Calculated properties

Within RPBE on r²SCAN+rVV10 geometries, a shorted capacitor of wurtzite Al0.67Sc0.33N (0001) between Pt(111) electrodes (8 cation planes thick, ordered alloy with zigzag chains of the rarer cation, fcc Pt strained to fit the film, abrupt single-domain model, with Nb in place of the metal of the electrode's first plane at its top interface, polarized away from the top interface) (remark: the same calculation in HSE06 missed its lab check; an electrode reconstructed) is found to have an electron barrier (interface that the polarization points away from) of 0.71 eV, an electron barrier (interface that the polarization points toward) of 2.05 eV, a hole barrier (interface that the polarization points away from) of 2.35 eV and a hole barrier (interface that the polarization points toward) of 1.01 eV. additional H adatom on Ir(211) already carrying 9.1 H atoms/nm² (1.09 nm² cell) was studied in rev-vdW-DF2, where its shortest bond from adsorbate H to surface Ir equals 1.80 Å. Within HSE06 on r²SCAN+rVV10 geometries, a polar o-phase (Pca21) ZrO<sub>2</sub> (101) film with 8 layers of metal ions and vacuum on both sides (polar axis c, with 3 × (O replaced by NH) on each face per 37 Å² cell) (remark: not checked against measurements; includes the effect of the field from its faces' net charge; it may have no barrier to the lower form; only metastable) is found to have an excess energy per surface area (mean of both faces, relative to the crystal and free NH3 and H2O at 0 K) of 2.914 J/m² and an energy relative to the bulk monoclinic (P21/c) phase and free NH3 and H2O at 0 K of 905.7 meV per cation. A Zn atom (bonded to 4 O; to 5 O without the defect; 2.27 Å from the defect) at an O vacancy holding one H (charge +1; as H on metal; the missing O was bonded to 1 Ga and 3 Zn; nearest metals Ga at 1.7 Å, Zn at 2.0 Å, Zn at 2.3 Å, Zn at 2.4 Å and Zn at 3.4 Å) in Ga-Zn-O in the amorphous phase (Ga:Zn at. ratio 1:5) was studied in r2SCAN (remark: not checked against measurements; a learned potential made the glass; without the cell's charged background, about 0.2 eV higher per unit of positive charge; with the core hole its sign may differ), where its initial-state Zn 1s binding-energy shift (relative to its element's mean in the defect-free film) equals 0.38 eV and its initial-state Zn 1s binding-energy shift (relative to the same atom without the defect) equals 0.56 eV. the ligand-exchange pathway from ZrHCl<sub>3</sub> + BH<sub>3</sub> to ZrH<sub>2</sub>Cl<sub>2</sub> + BH<sub>2</sub>Cl in the gas phase was studied in collision-limit rate theory on ωB97M-V//ωB97X-D3(BJ) (remark: not checked against measurements; no saddle was found, and the real rate may be far lower; the pair may be trapped as a complex), where its log10 of an upper bound on the reaction probability per collision (100 °C, high-pressure limit) equals -14.5, its log10 of an upper bound on the reaction probability per collision (200 °C, high-pressure limit) equals -11.3, its log10 of an upper bound on the reaction probability per collision (300 °C, high-pressure limit) equals -9.1 and its log10 of an upper bound on the reaction probability per collision (400 °C, high-pressure limit) equals -7.6. Within rev-vdW-DF2, the reaction Al(Me-amd)I2* → Al(Me-amd)I* + I* on Al/Cu-terminated η2-CuAl(001) (axes b < c < a) (Me-amd: N,N'-dimethylacetamidinate) (remark: this method missed its lab check) is found to have an activation barrier from the adsorbed reactant of 0.14 eV and an energy of the transition state relative to the gas-phase reactant of -2.60 eV. An N atom (in C16H41HfN4; bonded to 2 C and Hf; one of 3 alike) of reacted Hf(NEt2)4 (turned into C16H41HfN4 (with H from the slab, on O)) on (-111)-oriented monoclinic HfO<sub>2</sub> after surface hydroxylation (2.3 × 10¹⁴ terminal and 2.3 × 10¹⁴ bridging OH groups/cm²) (coverage 0.57 per nm²) was studied in PBEsol ΔSCF on r²SCAN+rVV10 geometries (remark: not checked against measurements; other products may be lower), where its core-level N 1s binding-energy shift (relative to N bonded to 2 C and Hf in gaseous Hf(NEt2)4) equals -0.61 eV. Within r²SCAN+rVV10, monoclinic HfO<sub>2</sub>, space group P21/c, doped with indium (6.25% of cation sites) and containing 1.56% compensating oxygen vacancies (clamped to the polar phase's (111) plane at 0% biaxial strain, in its own lowest orientation, one quasi-random Hf30In2O63 cell) (remark: not checked against measurements; the monoclinic phase is strongly distorted) is found to have an energy relative to the polar Pca21 film of 39.5 meV per formula unit. Within HISS, an B-for-Ge substitution at the (Ge2O)≡Ge• dangling-bond site near HfO<sub>2</sub> on Ge(001) (0.3 Å into the Ge from interface 2, the lower (001) face of Ge against HfO2) (remark: one site in one model; one charge is only metastable; the same calculation in HSE06 missed its lab check) is found to have a transition level above valence band of Ge (0/-1) of 2.86 eV, a transition level above valence band of Ge (0/-2) of 2.07 eV and a transition level above valence band of Ge (-1/-2) of 1.29 eV. the reaction Al(CH2CHCH2)Cl* → Al(CH2CHCH2)* + Cl* on Al-terminated NiAl(100) was studied in rev-vdW-DF2, where its Al-Cl distance in the transition state (breaking bond) equals 3.11 Å, its magnitude of the transition state's imaginary frequency (rigid slab) equals 76 cm-1, its net Bader charge on the adsorbate in the transition state equals -1.89 e and its zero-point correction to the forward barrier equals -0.01 eV. a polar o-phase (Pca21) Hf<sub>0.5</sub>Zr<sub>0.5</sub>O<sub>2</sub> (100) film with 6 layers of metal ions and vacuum on both sides (polar axis c, Hf and Zr in alternate planes, 1×2 cell, bare, doped with 2 Sm for Hf and 1 O vacancy per 51 Å² cell, dopants in the outermost cation layer at the face with the lower vacuum level before doping) was studied in r²SCAN+rVV10 (remark: not checked against measurements; the doped film is only metastable), where its mean effective coordination number of Sm equals 4.9, its mean bond length of Sm equals 2.298 Å, its mean Bader charge of Sm equals 2.13 e, its shortest distance from Sm to Sm equals 4.45 Å, its shortest distance from Sm to O vacancy equals 2.45 Å and its mean change in the bond vectors far from the dopants equals 0.02 Å. A surface Ta atom (bonded to 10 Ta, and to 3 C of the adsorbate; 0.2 Å above the adsorbate-free surface's top heavy atom) beside the adsorbed product of the step RuCp2 → Ru(C5H5)* + C5H5* on bare (110)-oriented tantalum surface (coverage 0.81 per nm²) was studied in r²SCAN on r²SCAN+rVV10 geometries (remark: the product may have lower forms), where its Bader charge of Ta (ground state) equals 0.42 e and its Bader charge of Ta (with the core hole, counting its charge) equals -0.32 e. One Kr atom in a-Si:H with 10 at.% H (H<sub>12</sub>Si<sub>108</sub> model) (at one cell's bottleneck, in a ring of 8 Si atoms, centred 1.65 Å from the nearest atom of the undisturbed glass, closest contact Kr to H 2.54 Å) was studied in r²SCAN on r²SCAN+rVV10 geometries (remark: not checked against measurements; a learned potential made the glass; bonds of the glass change; a lower path may be missing), where its barrier to permeation (highest point of the easiest path through the glass, relative to the free gas) equals 6.24 eV and its barrier to diffusion (highest point of the easiest path through the glass, relative to the lowest site) equals 5.77 eV. Within r²SCAN+rVV10, monoclinic (P21/c) ZrO2 with La on 6.25% of the cation sites and F on 3.12% of the anion sites (stress-free, one quasi-random Zr30La2O62F2 cell) is found to have a mean Bader charge of F of -0.81 e. subsurface interstitial H under the W(100) surface (1.2 H atoms/nm², most stable site up to 2.15 Å deep) was studied in rev-vdW-DF2, where its largest displacement of a host atom equals 0.57 Å and its strain energy of the host lattice equals 0.29 eV. the cleavage of the Ge–Ge bond in Ge(GeH<sub>3</sub>)(OH)<sub>2</sub>-GeH<sub>3</sub> (Ge cluster model) by F⁻ in aqueous solution (no further explicit waters, etchant at 1 mol/L, associative path) was studied in ωB97M-V/SMD//B3LYP-D4 (remark: this method missed its lab check; with so few waters the separated reactants lie too high, so the etchant seems too reactive), where its electronic energy of the reactant complex relative to the separated reactants equals -45.4 kJ/mol, its electronic energy of the first transition state relative to the separated reactants (Ge-F forms) equals -40.1 kJ/mol, its electronic energy of the first intermediate relative to the separated reactants (adduct) equals -54.7 kJ/mol, its electronic energy of the second transition state relative to the separated reactants (Ge-Ge breaks) equals 0.4 kJ/mol, its electronic energy of the second intermediate relative to the separated reactants (with the bond broken and a new group on the center) equals -3.0 kJ/mol and its electronic energy of the third transition state relative to the separated reactants (H transfer) equals 36.9 kJ/mol.